crystal  symmetry  case  theory  remark  result
CdI2-type HfS₂  -  Ba(Hf)  HSE  -  highest stable charge 2 e
bare AlN(10-10)  -  band of the antisymmetric Al-N stretch of N bonded to three Al and Hf (the 2nd highest in wavenumber of 3 such; one mode per cell) at the reacting site after the step Hf(NMe2)4 → Hf(NMe2)3* + NMe2*, 0.9 nm² cell  HSE06-D3(BJ)  the product may have lower forms  harmonic wavenumber 726 cm-1
missing Si atom near the SiO₂/4H-SiC(11-20) interface  -  in 4H-SiC at 0.7 Å from interface 1, a (3C, 1O)-coordinated site  HISS  one site in one model; the defect moves or rebonds away from this site; includes a wider rearrangement of the stack; the same calculation in HSE06 missed its lab check  effective correlation energy U (charge +1) 1.96 eV
α-cristobalite SiO₂(101) surface with 4.9 single silanol groups per nm²  -  band of the antisymmetric deformation of CH3 bonded to N (4 modes per cell) at the reacting site after the step O-HfCl3* + Me2NNH2 → O-HfCl2(NHNMe2)* + HCl (earlier: HfCl4 binds at O-H and loses Cl as HCl), 1.6 nm² per periodic cell  r2SCAN+rVV10  such values missed their lab check in r2SCAN+rVV10; the product may have lower forms  harmonic wavenumber of the band's lowest mode 1468 cm-1; harmonic wavenumber of the band's highest mode 1495 cm-1
Br/Si(100)-(2×1) (two Br per dimer, one on each atom)  -  one impact of a neutral 15 eV Ar atom, θ = 0°, impact point 0.1 Å from the centre of the largest gap among the topmost atoms, trajectory 1.90 Å from Si 1.2 Å beneath the top and 0.15 Å from Si 2.5 Å beneath the top, T = 0 K  r2SCAN molecular dynamics  the total energy wasn't well conserved; one trajectory, not a mean  kinetic energy of the atoms that stay (at the run's end, after 784 fs) 4.56 eV; gain in potential energy (at the run's end, after 784 fs) 3.28 eV; energy carried off by the damping that stands for the surrounding solid (at the run's end, after 784 fs) 6.87 eV
reaction Ir(EtCp)* + O* → Ir(cyclo[C(CH2CH2)CHCHCHCH])* + OH* on Ir(100)  -  -  rev-vdW-DF2  this method puts whole depositions too far uphill; an adsorbate's ring lies on the surface, and has nearly left its metal  reaction energy (each species adsorbed separately) -0.53 eV
bare Ge(100) slab with p(2×2) dimer buckling  -  reacted Br2 (split into 2 × Br (on Ge)), adsorbate coverage of 0.78 per nm²  r2SCAN on r2SCAN+rVV10 geometries  other products may be lower  shift of the vacuum level by the adsorbate (relative to the adsorbate-free surface) 0.47 eV
Ru4 cluster adsorbed on monolayer MoTe₂  -  lowest-energy structure found, unreacted with the surface  GGA-PBEsol  the same calculation in r2SCAN+rVV10 missed its lab check; an atom lies within the surface; includes the cost of raising sunken adatoms to the surface; rests on an intact structure that is metastable against reacting with the surface  binding energy per atom against isolated adatoms (positive if bound) -0.16 eV; energy to detach one atom as an isolated adatom 1.31 eV
amorphous phase of In-Ga-Zn-O with 2:1:3 cation stoichiometry  -  Zn atom (bonded to 4 O at 1.97 to 2.06 Å), melt-quench model no. 4, without defects  LAK on r2SCAN geometries  such values missed their lab check; a learned potential made the glass  quadrupole coupling C_Q of ⁶⁷Zn -10.8 MHz
amorphous phase of In-Ga-Zn-O with 3:1:1 cation stoichiometry  -  O atom (bonded to 4 In; to 3 In without the defect; 3.74 Å from the defect) at an O vacancy with one H 3.4 Å away (charge -1; as H on metal; the missing O was bonded to 2 In, 1 Ga and 1 Zn; the metals nearest to the vacant site are In at 1.9 Å, In at 1.9 Å, In at 2.5 Å, Zn at 2.5 Å and Ga at 3.3 Å)  LAK on r2SCAN geometries  such values missed their lab check; a learned potential made the glass; metals trap two of the electrons, and in HSE06 such forms are almost never as stable as charge +1  quadrupole coupling C_Q of ¹⁷O -2.88 MHz
vitreous In₂O₃  -  reaction In-O + HBr → In-Br + H-O of one molecule with one In-O bond, one bond selected for low ETS, r = 2.06 Å, CN(attacked In) = 5 O, CN(leaving O) = 3 In, θ(In–O–In) = 119° and 122° relative to the bond  PBE0-D3(BJ) on r2SCAN+rVV10 geometries  a learned potential made the glass; the molecule falls apart with no barrier; the attacked bond doesn't fully break  computed gap of the cell at Γ (in the product) 2.48 eV
o-HfO₂  Pca2₁, No. 29  (C(O) + Mg(Hf)) complex, charge +1, spin 1/2, on the O site with 3 Hf at a mean 2.10 Å, about C1 symmetry, nucleus: C with 2 O at 1.39 to 1.41 Å, 1 Mg at 2.22 Å and 1 Hf at 2.26 Å, part of the defect and with the most spin  r2SCAN on HSE06 geometries  the electron may be partly the host's own; in a test radical the isotropic part was over 25% off the all-electron value  isotropic ¹³C hyperfine coupling a 127 MHz; axial ¹³C hyperfine coupling b (A∥ = a + 2b) 65.2 MHz
zinc-blende BN  -  Bi(B)  r2SCAN with HSE06 band edges  not converged with the cell's size; an unsure finite-size correction; such peaks were too low in GaN  emission peak if radiative (electron capture at charge +2) 2.55 eV
bare (100)-oriented copper surface  -  ordered monolayer of the phosphonic acid C6H2F5O3P (R-PO(OH)2 → RPO3H* + ½ H2, R = pentafluorophenyl), 1-molecule cell, 2.63 molecules/nm²  optB88-vdW on rev-vdW-DF2 geometries  not checked against measurements; noisy by about 0.05 eV  work function of the uncoated surface 4.83 eV
WC  P-6m2, No. 187  Fe diffusion by exchange with a vacancy, W-site substitutional–vacancy pair, vacancy also on the W site  optB86b-vdW on r2SCAN geometries  not checked against measurements; activation energies built on it missed their lab check  migration barrier (within the (001) plane) 3.55 eV; upper bound on the migration barrier (in all three dimensions) 3.99 eV; top of the highest hop in which the guest moves (above the lowest guest-vacancy pair) 2.57 eV
amorphous phase of In-Ga-Zn-O with 1:3:6 cation stoichiometry  -  O vacancy holding one H (charge 0; with one electron trapped on metals)  r²SCAN  not checked against measurements; a learned potential made the glass; such forms are almost never the stable ones; some sites may ionize in a larger cell  standard deviation of the whole ESR pattern from In, Ga and H hyperfine splittings (mean over 28 sites) 130.0 mT; standard deviation of the whole ESR pattern from In, Ga and H hyperfine splittings (lowest of 28 sites) 3.5 mT; standard deviation of the whole ESR pattern from In, Ga and H hyperfine splittings (highest of 28 sites) 670.9 mT; scatter (1σ) of the standard deviation of the whole ESR pattern from In, Ga and H hyperfine splittings (over 28 sites) 178.4 mT
Ti diffusion along the Σ17 (530)[001] symmetric tilt grain boundary in bcc Mo  -  -  RPBE  the same calculation in r2SCAN missed its lab check  segregation energy from its most stable site in bulk Mo (negative if bound) 0.09 eV
fluorinated anatase TiO₂(101) surface holding 5.2 bridging and 5.2 terminal F per nm²  -  C atom (bonded to 3 H and C; C-C 1.49 Å) of intact adsorbed acetylacetone (enol), adsorbate coverage of 0.86 per nm²  HSE06 ΔSCF on r2SCAN+rVV10 geometries  its lab check passed, but had no case like this; a bond of the surface opens  core-level C 1s binding energy (from the vacuum level of the adsorbate-free surface, calibrated to one measured line) 291.71 eV
Rh₂Si  Pnma, No. 62  (Nᵢ + Va(Rh)) complex, Rh vacancy at Wyckoff 4c, nearest Si neighbor at 2.47 Å  r2SCAN + defect scattering theory  not checked against measurements  residual resistivity in the dilute limit (averaged over directions) 53.8 μΩ cm per at.%; residual resistivity in the dilute limit (along a) 56.2 μΩ cm per at.%; residual resistivity in the dilute limit (along b) 61.1 μΩ cm per at.%; residual resistivity in the dilute limit (along c) 44.0 μΩ cm per at.%
pristine (010) facet of β-phase Ga₂O₃  -  etch step CF3I(g) → CF3 (on 1 O) + I (on 2 Ga), with the surface's Ga-O formed, and Ga-O and Ga-O parted (CF3I breaking its C-I bond), A_cell = 1.37 nm²  transition-state theory on rev-vdW-DF2//r2SCAN+rVV10  not checked against measurements; the surface is metastable, as it has a lower form  log10 of the rate of crossing the barrier in s⁻¹ (from the gas at 1 Torr, per free site, 250 °C) -5.4; log10 of the rate of crossing the barrier in s⁻¹ (from the gas at 1 Torr, per free site, 600 °C) -2.6; log10 of the rate constant of crossing the barrier in s⁻¹ (from the adsorbed state, 25 °C) -12.6; log10 of the rate constant of crossing the barrier in s⁻¹ (from the adsorbed state, 250 °C) -1.8; log10 of the rate constant of crossing the barrier in s⁻¹ (from the adsorbed state, 600 °C) 3.9
non-crystalline In-Ga oxide of metal composition In:Ga = 1:5  -  O atom (neighbours Ga at 1.87 Å (which has 4 O), Ga at 1.93 Å (4 O), Ga at 1.95 Å (5 O); 2.26 Å from the defect) at an O vacancy (charge 0; the missing O was bonded to 1 In and 2 Ga; nearest metals Ga at 1.6 Å, Ga at 2.1 Å, In at 2.2 Å, Ga at 3.0 Å and Ga at 3.3 Å)  r²SCAN  not checked against measurements; a learned potential made the glass; with the core hole its sign may differ  initial-state O 1s binding-energy shift (relative to its element's mean in the defect-free film) 0.54 eV; initial-state O 1s binding-energy shift (relative to the same atom without the defect) 0.58 eV
amorphous phase of In-Ga-Zn-O with 10:1:1 cation stoichiometry  -  O atom (bonded to 3 In; 3.26 Å from the defect) at an O vacancy holding one H (charge +1; as H on metal; the missing O was bonded to 1 In, 1 Ga and 1 Zn; nearest metals Ga at 1.8 Å, Zn at 2.0 Å, In at 2.2 Å, In at 3.3 Å and In at 3.7 Å)  r²SCAN  not checked against measurements; a learned potential made the glass; the structure isn't a minimum in HSE06; without the cell's charged background, about 0.2 eV higher per unit of positive charge; with the core hole its sign may differ  initial-state O 1s binding-energy shift (relative to its element's mean in the defect-free film) -0.64 eV; initial-state O 1s binding-energy shift (relative to the same atom without the defect) 0.14 eV
bare (001) surface of monoclinic ZrO₂  -  O atom (in CH3O; bonded to C, and to 2 Zr of the surface) of reacted MeOH (split into CH3O (on Zr) and H (on O)), adsorbate coverage of 0.93 per nm²  HSE06 ΔSCF on r2SCAN+rVV10 geometries  its lab check passed, but had no case like this; the surface is metastable, as it has a lower form; other products may be lower  core-level O 1s binding energy (from the vacuum level of the adsorbate-free surface, calibrated to one measured line) 536.95 eV; core-level O 1s binding-energy shift (relative to the substrate's own line) 1.26 eV
amorphous TiO₂ with one added Ir atom  -  charge state +3, averaged over cells  DD-PBE0 on r2SCAN geometries  not checked against measurements; a learned potential made the glass  barrier to migrate 10 Å from its lowest site 3.23 eV
HfH(NH)F(a) → HfH(NH)(a) + F(a) on HfN(100)-Hf/N  -  -  RPBE//rev-vdW-DF2  -  activation barrier from the adsorbed reactant 1.47 eV
H₂O* → OH* + H* on Rh(211) with 1.7 hfac ligands per nm² preadsorbed  -  1.78 nm² cell, hfac: hexafluoroacetylacetonate  optB88-vdW//rev-vdW-DF2  the same calculation in rev-vdW-DF2 missed its lab check on clean surfaces' barriers; the layer rearranges into a lower form than its reference; the layer has a lower arrangement that the search missed; counts from the reactant's rearranged layer; the search may have missed a lower arrangement of the layer  activation barrier from the adsorbed reactant 1.13 eV
amorphous phase of In-Ga-Zn-O with 1:2:1 cation stoichiometry  -  In atom (bonded to 6 O at 2.13 to 2.34 Å), melt-quench model no. 6, without defects  LAK on r2SCAN geometries  such values missed their lab check, which had only other elements; a learned potential made the glass  quadrupole coupling C_Q of ¹¹⁵In 160 MHz
the reactant complex of the gas-phase oxidative addition TaHCp2 + SiH4 → TaH2(SiH3)Cp2  -  triplet  PBE0-D3(BJ)//ωB97X-D3(BJ)  not checked against measurements; strong spin-orbit coupling is left out  enthalpy at 298 K relative to the separated reactants -10.8 kJ/mol
W  Im-3m  ordered alloy with In on 1 of 16 W sites, neutral W15In cell of symmetry Pm-3m, in tension along [100], other stresses relaxed  GGA-PBEsol  -  true tensile stress (at 1% tensile strain) 3.51 GPa; true tensile stress (at 2.5% tensile strain) 8.25 GPa; true tensile stress (at 5% tensile strain) 14.9 GPa; true tensile stress (at 7.5% tensile strain) 19.5 GPa; true tensile stress (at 10% tensile strain) 21.7 GPa; true tensile stress (at 12.5% tensile strain) 22.3 GPa
SiGe (F-43m) with Se on 1.56% of the Ge sites (3.7×10²⁰ cm⁻³)  -  ordered alloy, periodic array of neutral dopants, at the undoped r2SCAN lattice, no spin-orbit coupling  HSE06 on r2SCAN geometries  not checked against measurements; its carriers are neither clearly free nor bound  computed mean energy of the impurity band in the gap (above the valence band edge) 0.84 eV; computed bottom of the impurity band in the gap (above the valence band edge) 0.51 eV; computed top of the impurity band in the gap (above the valence band edge) 0.95 eV; filling of the impurity band in the gap 97 %; share on Se of the impurity band in the gap 12 %; share on Se's neighbors of the impurity band in the gap 33 %
V_O + H near the interface of a-ZrO₂ on a-Al₂O₃  -  in the amorphous ZrO₂, 5.4 Å away from interface 1  HSE  one site in one model; the passivant doesn't stay bonded at the defect; this method missed its lab check  isotropic Zr-91 hyperfine coupling of the atom with the most spin (charge state +2) -87.2 MHz
a-InGaZnO₄ surface at a coverage of 6.9 OH/nm²  -  band of the O-H stretch of hydrogen-bonded OH bonded to Ga and In (one mode per cell) at the reacting site before the step O-SiH3* + H2O → O-SiH2(OH)* + H2 (earlier: SiH3(NiPr2) binds at O-H and loses NiPr2 as HNiPr2), 1.2 nm² per periodic cell  rev-vdW-DF2  not checked against measurements; one small patch, and a learned potential made the glass  infrared intensity (per cell, field normal to the surface) 8.2 km/mol